DFT results

compound  space group  case  method  remark  result
Mg2AgBr5  Cmcm  -  LDA  doubtful  hole mass (harmonic mean over directions) 1.611 m_e
ordered Ga$_{0.5}$Al$_{0.5}$As  P$\bar{4}$m2  -  AM05  -  hole mass (harmonic mean over directions) 0.158 m_e
hexagonal BN  -  -  r2SCAN+rVV10  doubtful  hole mass (harmonic mean over directions) 1.006 m_e
Cs$_2$LiNF$_6$  Fm$\bar{3}$m  under 3 GPa  LDA  doubtful  hole mass (harmonic mean over directions) 4.029 m_e
Cs$_2$InSb  P2$_1$/m  under uniaxial strain of +1% in the [010] direction  PBEsol  doubtful: the gap is so narrow that the bands may be inverted  hole mass (harmonic mean over directions) 0.909 m_e
Li4CuCl5  R3m  -  PBEsol  -  hole mass (harmonic mean over directions) 1.417 m_e
Pd2TeSeO6  Cm  +2% uniaxial strain along [010]  rVV10  doubtful  hole mass (harmonic mean over directions) 2.538 m_e
BaSrGe$_4$O$_6$  Amm2  -  optB88-vdW  -  hole mass (harmonic mean over directions) 0.465 m_e
YGaCO  P6$_3$mc  -  r2SCAN  -  hole mass (harmonic mean over directions) 0.470 m_e; median energy of the optical transitions 5.855 eV
Ga$_2$BPAs$_2$  Imm2  -  vdW-DF-cx  -  hole mass (harmonic mean over directions) 0.172 m_e
Y$_4$GaAlN$_6$  C2/m  -  mBEEF  -  hole mass (harmonic mean over directions) 0.562 m_e
alpha-KrF$_2$  -  -  LDA  doubtful  hole mass (harmonic mean over directions) 2.095 m_e
SrO  Pm-3m  -  rSCAN  -  hole mass (harmonic mean over directions) 0.776 m_e
LiCd$_2$GaS$_4$  I$\bar{4}$  (001) in-plane biaxial strain of +4.5%  r2SCAN  -  hole mass (harmonic mean over directions) 0.531 m_e; energy relative to the unstrained cell 15.31 meV/atom; mean in-plane stress, positive in tension 2.318 GPa
CO2  P42/mnm  at 0.5 GPa  r2SCAN+D3(BJ)  doubtful  hole mass (harmonic mean over directions) 2.980 m_e
C$_3$H$_9$ClPb  P2$_1$/m  under 4 GPa  optB88-vdW  doubtful  hole mass (harmonic mean over directions) 1.966 m_e
HfPtO$_4$  I4$_1$md  -  SCAN  -  hole mass (harmonic mean over directions) 1.571 m_e
Hf$_3$TiS$_2$Se$_6$  P3m1  -  r2SCAN+D3(BJ)  -  hole mass (harmonic mean over directions) 0.283 m_e
C$_{20}$H$_{24}$N$_4$O$_{10}$  P$\bar{1}$  under 1.5 GPa  rVV10  doubtful: the cell isn't fully relaxed  hole mass (harmonic mean over directions) 4.018 m_e
CdMg$_4$Se$_3$Te$_2$  Cm  -  LDA  -  hole mass (harmonic mean over directions) 0.560 m_e
BaP  P$\bar{6}$m2  -  PBEsol  -  hole mass (harmonic mean over directions) 0.747 m_e
Au2CuAsO4  P1  -  r2SCAN  doubtful: the gap is so narrow that the bands may be inverted  hole mass (harmonic mean over directions) 0.835 m_e
B6P5As  Cm  +1.12% shear strain between [001] and [010]  BEEF-vdW  -  hole mass (harmonic mean over directions) 0.282 m_e
CH$_3$N$_3$O$_2$S  P$\bar{1}$  under uniaxial strain of +2% in the [001] direction  rVV10  doubtful  hole mass (harmonic mean over directions) 4.722 m_e